First-principles data

| Formula | Space group | Functional | Net moment [μB/atom] |
|---|---|---|---|
| Fe5Rh6Ge | P2/m | r²SCAN | 1.77 |